Calculated properties

Task: estimate the DFT (PBEsol) result for FeBi2F8 in C2/m.
Answer: θD from the mean sound velocity 272.8 K

Task: estimate the SevenNet-0+D3(BJ) (machine-learned potential) result for Ta2SbO7F in Cmmm.
Answer: θD from the mean sound velocity 546.6 K

Q: What does DFT (PBEsol) give for In5GaAs2Sb4 in C2?
A: The θD from the mean sound velocity is 213.7 K.

Task: estimate the PET-OMat-S (machine-learned potential) result for Ru3WNi2Cu2Al8 in Fmmm.
Answer: θD from the mean sound velocity 410.8 K

Q: What does DFT (PBEsol) give for Y2PdAg in P4/mmm?
A: The θD from the mean sound velocity is 246.1 K.

Task: estimate the DFT (PBEsol) result for Ca2Rh2Zn in C2/c.
Answer: θD from the mean sound velocity 266.4 K

Task: estimate the DFT (r2SCAN) result for AuInTe4 in P-1.
Answer: θD from the mean sound velocity 154.0 K

Task: estimate the DFT (PBEsol) result for Mg2LaPt in Cmcm.
Answer: θD from the mean sound velocity 248.6 K

Q: What does DFT (PBEsol) give for Hf2AlSi2 in Immm?
A: The θD from the mean sound velocity is 406.2 K.

Q: What does DFT (PBEsol) give for Co5Ga6 in Immm?
A: The θD from the mean sound velocity is 451.8 K.

Task: estimate the DFT (PBEsol) result for Ni3Sn2Sb2 in Cm.
Answer: θD from the mean sound velocity 306.0 K

Task: estimate the DFT (PBEsol) result for K2AuCoO4 in Amm2.
Answer: θD from the mean sound velocity 239.9 K

Q: What does DFT (PBEsol) give for Ni2AuAgSn4 in C2/m?
A: The θD from the mean sound velocity is 253.2 K.

Q: What does PET-OMAD-S (machine-learned potential) give for ordered AlP0.4As0.4Sb0.2 in Cm?
A: The θD from the mean sound velocity is 378.5 K.

Task: estimate the EAM (force field) result for L12 Fe3Ni.
Answer: θD from the mean sound velocity 466.3 K

Q: What does DFT (r2SCAN) give for MgHgZn2Se4 in Cm?
A: The θD from the mean sound velocity is 219.3 K.

Task: estimate the PET-MAD-S 1.6 (machine-learned potential) result for ordered Hf1.5Zr0.5Se3 in R-3.
Answer: θD from the mean sound velocity 281.1 K

Task: estimate the DFT (PBEsol) result for Hf2ZrN in Pnna.
Answer: θD from the mean sound velocity 363.9 K

Q: What does SevenNet-l3i5 (machine-learned potential) give for Ba4Sr2AlGaO2 in I4/mmm?
A: The θD from the mean sound velocity is 195.9 K.

Q: What does PBE0 give for Hf3TiO8 in Immm?
A: The θD from the mean sound velocity is 533.8 K.

Task: estimate the hybrid DFT (HSE06) result for TiTa5Ni2 in P-4m2.
Answer: θD from the mean sound velocity 360.1 K

Task: estimate the hybrid DFT (HSE06) result for Cs2AlH3F2 in Amm2.
Answer: θD from the mean sound velocity 240.8 K

Task: estimate the hybrid DFT (HSE06) result for K3Rb2AuO2Te in P-4m2.
Answer: θD from the mean sound velocity 175.3 K

Q: What does DFT (r2SCAN) give for SrCo5P2 in Immm?
A: The θD from the mean sound velocity is 499.3 K.